DFT results

Q: What does PBE+D3(BJ) give for I2SSb2Se (Pmc21, no. 26)?
A: The energy of mixing ΔE_mix (reference states: SbSeI and SbSI, both in space group Pnma) is 4.109 meV/atom.